DFT results

We ran DFT-r2SCAN on MgS in P63mc (at 600 K) and found that its frequency below which heat is carried (50%) is 95 cm-1 and its frequency below which heat is carried (90%) is 190 cm-1. We ran r2SCAN+U on TiFe2O5 in C2/c (at 300 K) and found that its frequency below which heat is carried (50%) is 80 cm-1 and its frequency below which heat is carried (90%) is 244 cm-1. We ran r2SCAN+rVV10 on NiGa2Se4 in P-3m1 (at 300 K) and found that its frequency below which heat is carried (50%) is 58 cm-1 and its frequency below which heat is carried (90%) is 104 cm-1. We ran r2SCAN+rVV10 on Cu2CrS4 in I-42m (at 300 K) and found that its frequency below which heat is carried (50%) is 53 cm-1 and its frequency below which heat is carried (90%) is 138 cm-1. We ran r2SCAN+rVV10 on 1T-ZrTe2 in P-3m1 (at 300 K) and found that its frequency below which heat is carried (50%) is 45 cm-1 and its frequency below which heat is carried (90%) is 115 cm-1. We ran r2SCAN+U+rVV10 on Mn3Tl2Cl8 in C2/m (at 300 K) and found that its frequency below which heat is carried (50%) is 23 cm-1 and its frequency below which heat is carried (90%) is 102 cm-1. When clinocervantite (SbO2) (at 300 K) is calculated with DFT-r2SCAN, the frequency below which heat is carried (50%) is 57 cm-1 and the frequency below which heat is carried (90%) is 191 cm-1. We ran DFT-r2SCAN on CrMgO4 in Cmcm (at 300 K) and found that its frequency below which heat is carried (50%) is 100 cm-1 and its frequency below which heat is carried (90%) is 237 cm-1.